TASK run on Cd1 H1 Li1 Se1 [R-3m, #166], lattice fixed to that of LiZnSeH finished: effective mass of electrons = 0.45 m_e
DFT-r2SCAN run on Al1 As1 H1 Na1 [P63mc, #186] finished: effective mass of electrons = 0.34 m_e
DFT (LDA) run on S7 Se1 Sn2 Zr2 [P3m1, #156] finished: effective mass of electrons = 0.58 m_e
r2SCAN+D3(BJ) run on C6H6ClN [P21/m] (remark: doubtful) finished: effective mass of electrons = 4.55 m_e
DFT-PBEsol run on Al3 Ga1 N7 Sc3 [R3m, #160], uniaxial ε_[1-100] = +2%, ε⊥ = 0 (remark: doubtful) finished: effective mass of electrons = 0.44 m_e
AM05 run on Cu3 In1 S4 Sr1 [Ama2, #40] finished: effective mass of electrons = 0.20 m_e
mBJ run on MgGeO3 ilmenite, uniaxial strain ε = -1% along [1-100] finished: effective mass of electrons = 0.43 m_e
DFT-r2SCAN run on Se1 Zn1 [P42/mnm, #136], biaxial ε∥ = -0.75%, (100) plane finished: effective mass of electrons = 0.14 m_e; vs lab value: unstrained Se1 Zn1 (zincblende, F-43m): electron mass = 0.14 m_e (300 K)
DFT-PBEsol run on Hg1 Mg3 S7 Zn3 [R3m, #160] finished: effective mass of electrons = 0.18 m_e
rVV10 run on C12H8AuN5O3 [C2] finished: effective mass of electrons = 3.87 m_e
DFT-r2SCAN run on Br6 Rb1 V1 [F-43m, #216] (remark: doubtful) finished: effective mass of electrons = 1.50 m_e
WC run on B2 CaSe finished: effective mass of electrons = 0.45 m_e
DFT-PBEsol run on Bi1 O7 Y3 [Cmcm, #63] finished: effective mass of electrons = 0.59 m_e
DFT-PBEsol run on Br5 Cl1 K2 Zr1 [I4mm, #107] (remark: doubtful) finished: effective mass of electrons = 1.21 m_e
DFT-HSE06 run on tetragonal SrHfO3 finished: effective mass of electrons = 0.58 m_e
DFT-PBEsol run on Ba4 Hf3 O10 [I4/mmm, #139], uniaxial ε_[001] = -3%, ε⊥ = 0 finished: effective mass of electrons = 0.48 m_e
WC run on O3-NaCoO2, uniaxial strain ε = -0.5% along [1-100] (remark: doubtful) finished: effective mass of electrons = 1.07 m_e
DFT-PBEsol run on La1 Na1 O6 Ti2 [P4/mmm, #123], +2% (100) biaxial strain, out-of-plane dimension fixed (remark: doubtful) finished: effective mass of electrons = 0.62 m_e
rVV10 run on C5 Fe1 O5 [C2/c, #15], under 3 GPa finished: effective mass of electrons = 4.42 m_e
HSE06+D3(BJ) run on CH7N7O4 [Pc, #7], biaxial ε∥ = +1.2%, (001) plane (remark: doubtful) finished: effective mass of electrons = 6.45 m_e
HSE06+D3 run on C5H5ClIN [P21/m, #11], uniaxial strain ε = -0.75% along [001] (remark: doubtful) finished: effective mass of electrons = 2.83 m_e
DFT-r2SCAN run on As1 Ga5 In1 P5 [P3m1, #156] finished: effective mass of electrons = 0.18 m_e
DFT-r2SCAN run on Ca2 S1 Sb2 Sr2 [I4/mmm, #139], +4.5% shear deformation between [001] and [110] finished: effective mass of electrons = 0.28 m_e
DFT-r2SCAN run on KNaTl2Cl8 [I-4], -1% uniaxial strain along [100] finished: effective mass of electrons = 0.58 m_e
vdW-DF run on Ge1 O4 Zr1 [I41/a, #88], +2.25% shear deformation between [100] and [001] (remark: doubtful) finished: effective mass of electrons = 1.02 m_e
DFT-PBEsol run on YInOSe2 [P4/nmm] finished: effective mass of electrons = 0.16 m_e
DFT-PBEsol run on MgB2O4 [I4/m] finished: effective mass of electrons = 0.60 m_e
PBEsol+U run on O3 Pb1 Zn2 [Immm, #71], under 5 GPa finished: effective mass of electrons = 0.92 m_e
DFT-PBEsol run on Mo3 O16 W1 Zr2 [P1, #1], biaxial ε∥ = -0.5%, (001) plane (remark: doubtful) finished: effective mass of electrons = 1.85 m_e
DFT-PBEsol run on In3Al2P3As2 [R3m], at 2 GPa finished: effective mass of electrons = 0.08 m_e
r2SCAN+D3(BJ) run on Br3 F1 [Cmc21, #36], under 4 GPa finished: effective mass of electrons = 0.41 m_e
DFT (LDA) run on Ga2 S2 Se3 [Cm, #8] (remark: doubtful) finished: effective mass of electrons = 0.23 m_e